{"formula": "Ta₅C₃", "sg": "#193", "xc": "DFT-PBEsol", "remark": "without LO-TO splitting", "highest optical phonon frequency at Γ [cm^-1]": 556}
{"formula": "spinel MgTi₂O₄", "xc": "DFT-r2SCAN", "density of states within about 0.4 eV of the Fermi energy [states/eV per atom]": 0.438, "near-EF spin polarization [%]": 77.95, "max. atomic spin moment ms [Bohr magnetons]": 0.643}
{"formula": "LaAgSeTe", "sg": "#160", "xc": "PBE+D3(BJ)", "remark": "doubtful: the cell's symmetry or starting geometry may have kept it from a lower structure", "me* [mₑ]": 0.66}
{"formula": "Ru₂Cu₂Al", "sg": "#139", "xc": "DFT-PBE", "computed energy gap [eV]": 0.00}
{"formula": "PtPdSi₂", "sg": "#31", "case": "uniaxially strained by +2.4% along [100], zero transverse strain", "xc": "DFT-PBEsol", "density of states within about 0.2 eV of the Fermi energy [states/eV per atom]": 0.233, "total energy per atom referenced to zero strain [meV atom⁻¹]": 5.593, "uniaxial stress σ (positive in tension) [GPa]": 5.335}
{"formula": "ordered ZnS₀.₂₅Se₀.₅Te₀.₂₅", "sg": "#25", "case": "under uniaxial strain of -1% in the [100] direction", "xc": "HSE03", "computed energy gap [eV]": 1.92}
{"formula": "TiNbAl4", "sg": "P2", "xc": "DFT-PBE", "V/N [Å^3/atom]": 16.8}
{"formula": "Gd₂SeO", "sg": "#166", "xc": "DFT-PBE", "max. atomic spin moment ms [Bohr magnetons]": 6.887}
{"formula": "Sr₄AuInN₂", "sg": "#38", "case": "uniaxially strained by +3.6% along [100], zero transverse strain", "xc": "DFT-PBEsol", "computed energy gap [eV]": 0.00}
{"formula": "ordered Ga₀.₅Al₀.₅P", "sg": "#8", "case": "(001)-plane biaxial strain: +1.6%", "xc": "DFT-PBEsol", "lowest zone-center optical phonon frequency (negative if imaginary) [cm^-1]": 85.58, "ε∞ (isotropic average)": 9.542, "n∞ (orientational average)": 3.089}
{"formula": "CaSnO₂", "case": "two-dimensional structure, biaxially strained in plane by -0.8%", "xc": "PET-OMat-S+D3(BJ) (machine-learned potential)", "total energy per atom referenced to zero strain [meV atom⁻¹]": 0.818, "average in-plane stress (tensile positive) [N/m]": -0.425}
{"formula": "Ti₂CS₂", "sg": "#139", "xc": "PBE+D3(BJ)", "length of lattice vector a [Å]": 4.048, "crystal density [g/cm³]": 3.444, "⟨dNN⟩ [Å]": 2.227, "shortest C–neighbor distance in the first coordination shell [Å]": 2.024, "longest center-to-vertex distance in the C coordination polyhedron [Å]": 2.024}